Calculated properties

With PBEsol, we obtain for ZnZr2La [P4/mmm, tetragonal] a D(E) averaged from about 0.2 eV below to about 0.2 eV above E_F of 0.665 states/eV per atom, a mean carrier speed at the Fermi energy of 3.308 10⁵ m/s, a direction-averaged Drude plasma frequency of 3.467 eV, an in-plane Drude plasma frequency of 3.738 eV, an unscreened plasma frequency along c of 2.848 eV and a directionally averaged resistivity–mean free path product of 18.18 10⁻¹⁶ Ω m². With PBEsol, we obtain for Mo2WAl [P4/mmm] a D(E) averaged from about 0.2 eV below to about 0.2 eV above E_F of 0.973 states/eV per atom, a mean carrier speed at the Fermi energy of 3.161 10⁵ m/s, a G_VRH of 82.41 GPa, a VRH-averaged elastic modulus E of 221.4 GPa, an elastic stiffness constant C11 of 312.5 GPa and an elastic stiffness constant C12 of 186.7 GPa. Calculations on Ti2Nb2GeSi [P4mm, tetragonal] with rSCAN yield a D(E) averaged from about 0.2 eV below to about 0.2 eV above E_F of 0.608 states/eV per atom. Calculations on In3PSb2 [P3m1, trigonal] with HSE06 yield a D(E) averaged from about 0.2 eV below to about 0.2 eV above E_F of 0.022 states/eV per atom. With rMS-RPBEl, we obtain for RhLa2Ge [Amm2, orthorhombic] a D(E) averaged from about 0.2 eV below to about 0.2 eV above E_F of 0.865 states/eV per atom and a mean carrier speed at the Fermi energy of 2.813 10⁵ m/s. Calculations on NbTe (niobium monotelluride) [P-6m2, hexagonal] with LDA yield a D(E) averaged from about 0.2 eV below to about 0.2 eV above E_F of 0.672 states/eV per atom and a mean carrier speed at the Fermi energy of 4.541 10⁵ m/s. With SCAN+rVV10, we obtain for Pd2HfMg [Fm-3m, cubic] a D(E) averaged from about 0.2 eV below to about 0.2 eV above E_F of 0.505 states/eV per atom and a mean carrier speed at the Fermi energy of 6.713 10⁵ m/s. Calculations on ZnRuLa [P-6m2, hexagonal] with WC yield a D(E) averaged from about 0.2 eV below to about 0.2 eV above E_F of 0.621 states/eV per atom. With AM05, we obtain for ZnAgIn2Ba [I4mm, tetragonal] (in the BaMg2AgZn lattice) a D(E) averaged from about 0.2 eV below to about 0.2 eV above E_F of 0.527 states/eV per atom. Calculations on GaRhTi [P63/mmc, hexagonal] with LDA yield a D(E) averaged from about 0.2 eV below to about 0.2 eV above E_F of 0.607 states/eV per atom. Calculations on CoAuSn2 [P-3m1] with HSE12 yield a D(E) averaged from about 0.2 eV below to about 0.2 eV above E_F of 0.362 states/eV per atom and a mean carrier speed at the Fermi energy of 9.794 10⁵ m/s. With r2SCAN, we obtain for Al2VNb [I4/mmm, tetragonal] a D(E) averaged from about 0.2 eV below to about 0.2 eV above E_F of 0.566 states/eV per atom, a mean carrier speed at the Fermi energy of 4.780 10⁵ m/s, a direction-averaged Drude plasma frequency of 5.142 eV, an in-plane Drude plasma frequency of 4.511 eV, an unscreened plasma frequency along c of 6.215 eV and a directionally averaged resistivity–mean free path product of 10.22 10⁻¹⁶ Ω m².